First-principles data

According to PBEsol, Fe8Al (space group I4/mmm) (remark: without LO-TO splitting) has a highest zone-center phonon frequency of 364 cm⁻¹. According to r²SCAN, MnVCo6Si4 (space group C2/m) (remark: without LO-TO splitting) has a highest zone-center phonon frequency of 376 cm⁻¹. At the PET-OMat-S (machine-learned potential) level, CdHgZn₂Te₄ (space group I-4) (remark: without LO-TO splitting) shows a highest zone-center phonon frequency of 167 cm⁻¹. According to HSE06, Ba₂ZnSn (space group Fm-3m) (remark: without LO-TO splitting) has a highest zone-center phonon frequency of 94 cm⁻¹. At the PBEsol level, Hf2Cr3Mn (space group R-3m) (remark: without LO-TO splitting) shows a highest zone-center phonon frequency of 362 cm⁻¹. According to r²SCAN, Rh₂Al₂Sn (space group P-3m1) (using the Rh₂In₂Sn cell parameters) (remark: without LO-TO splitting) has a highest zone-center phonon frequency of 232 cm⁻¹. At the r²SCAN level, Cd₂Hg₂SSeTe₂ (space group Cmm2) (remark: without LO-TO splitting) shows a highest zone-center phonon frequency of 246 cm⁻¹. At the HSE06 level, TaRhNiAu (space group I-4m2) (remark: without LO-TO splitting) shows a highest zone-center phonon frequency of 206 cm⁻¹.